DFT results

monoclinic YScN₂ (C2/m, No. 12) by DFT (PBE) (remark: doubtful: the gap is so narrow that the bands may be crossed or inverted) => calculated band gap 0.11 eV
rhombohedral Cu₂Ni₂Co (R3̄m, No. 166), -1% biaxial strain in the (0001) plane by DFT (PBEsol) => calculated band gap 0.00 eV
HfSi (Pnma), on the lattice of PtSi by DFT (PBE) => calculated band gap 0.00 eV
Ruddlesden–Popper Co₂Sr₃O₅Cl₂, -0.75% uniaxial strain along [110] by DFT (r2SCAN) => calculated band gap 0.00 eV
Sn2Ge3 (Cm), +2.25% biaxial strain in the (001) plane by DFT (r2SCAN) => calculated band gap 0.00 eV
cubic Mn₂PtRu (F4̄3m, No. 216), on the lattice of FePtMn2 by DFT (PBEsol) (remark: doubtful) => calculated band gap 0.00 eV
rhombohedral PbGe₂Si₂ (R3m, No. 160), at 1 GPa by rev-vdW-DF2 => calculated band gap 0.00 eV
C2SiN4 (Cc) by HSE06@PBE => calculated band gap 2.93 eV
trigonal PbSiGe₂ (P3m1, No. 156), +2.4% shear strain between [11-20] and [1-100] by DFT (PBE) => calculated band gap 0.00 eV
TiSiC2 (P3m1) by DFT (PBE) => calculated band gap 1.11 eV
monoclinic hafnium oxide by DFT (PBE) => calculated band gap 4.11 eV [measured: band gap = 5.7 eV (monoclinic)]
hexagonal SnCuLu (P6₃mc, No. 186) by PBE+SOC => calculated band gap 0.00 eV
monoclinic ordered Ge₁.₅Si₁.₅N₄ (C2, No. 5), +0.5% uniaxial strain along [100] by HSE06@PBE => calculated band gap 4.20 eV
tetragonal MgKSb (P4/nmm, No. 129), on the lattice of KMgBi by GW (G₀W₀@PBE) => calculated band gap 1.75 eV
monoclinic VGaY₂O₇ (Cm, No. 8) by DFT (PBE) => calculated band gap 2.80 eV
LaTiNO2 (Pmma) by DFT (r2SCAN) => calculated band gap 1.14 eV